Calculated properties

Calculations on RbLaHf2O6 (P4/mmm, tetragonal) with DFT-PBEsol yield a crystal density of 8.211 g/cc, a mean nearest-neighbour (NN) spacing of 2.204 Å, a lattice parameter a of 4.080 Å, a unit-cell edge length c of 8.227 Å and a Hf-site bond length averaged over the 6 nearest neighbours of 2.059 Å.

With DFT-PBEsol, we obtain for CrMoN2 (P-3m1) a crystal density of 8.260 g/cc, a mean nearest-neighbour (NN) spacing of 2.051 Å, a lattice parameter a of 2.764 Å, a unit-cell edge length c of 5.348 Å and a Cr-site bond length averaged over the 6 nearest neighbours of 2.019 Å.

With DFT (LDA), we obtain for In2CO (P-6m2, hexagonal) a crystal density of 7.196 g/cc, a mean nearest-neighbour (NN) spacing of 2.210 Å, a lattice parameter a of 3.828 Å, a unit-cell edge length c of 4.686 Å and an In-site bond length averaged over the 5 nearest neighbours of 2.263 Å.

With DFT-PBE, we obtain for InAlAsP (Pmm2, orthorhombic) a crystal density of 4.141 g/cc, a mean nearest-neighbour (NN) spacing of 2.476 Å, a lattice parameter a of 4.106 Å, a b of 4.136 Å, a unit-cell edge length c of 5.848 Å and an Al-site bond length averaged over the 4 nearest neighbours of 2.453 Å.